DFT results

formula & case & method & remark & result \\
\hline
amorphous HfO$_2$ film surface with an areal OH density of 6.7/nm² & reaction O-H* + LaCp3 → O-La(C5H5)2* + CpH (LaCp3 = tris(cyclopentadienyl)lanthanum) at a full inhibitor layer of aniline (bound by aniline + OH* → C6H6N* + H2O; 4.2 per nm²), less one molecule per cell,, 1.19 nm² cell & rev-vdW-DF2//r2SCAN+rVV10 & not checked against measurements; a surface atom is drawn up, over an unknown barrier; one patch of a glass that a learned potential made & reaction energy to the adsorbed products, relative to the separated reactants 0.60 eV; reaction energy between isolated reactants and isolated products 0.28 eV \\
β-Si$_3$N$_4$(0001) (surface groups per nm²: 6.0 Si-H, 6.0 NH) & reaction Si-H* + Ru(tmm)(CO)3 → Si-Ru(CO)3(tmm·H)* (Ru(tmm)(CO)3 = tricarbonyl(trimethylenemethane)ruthenium), 1.50 nm² cell & optB88-vdW//r2SCAN+rVV10 & not checked against measurements & reaction energy to the adsorbed products, relative to the separated reactants 0.14 eV \\
Si$_{0.5}$Ge$_{0.5}$(100)-(2×1) slab with one H adsorbed on each atom of the surface dimers & reaction Si-H* + MoOCl4 → Si-Cl* + MoHOCl3, 1.22 nm² cell & rev-vdW-DF2//r2SCAN+rVV10 & not checked against measurements; one random arrangement of the alloy & reaction energy to the adsorbed products, relative to the separated reactants -0.41 eV; reaction energy between isolated reactants and isolated products -0.21 eV; energy of desorption of the volatile product 0.19 eV \\
bare cubic TaN(100), distorted & reaction C4H12NSi* + NH3 → C4H14N2Si + H* at a full inhibitor layer of bis(dimethylamino)dimethylsilane (bound by SiMe2(NMe2)2 → SiC4H12N* + C2H6N*; 1.3 per nm²), 1.54 nm² cell & r2SCAN+rVV10 & this method missed its lab check on layers' densities and losses; a structure isn't fully relaxed; its electronic state is in doubt; the ideal slab's distortion is peculiar to this cell & reaction energy between isolated reactants and isolated products 1.44 eV \\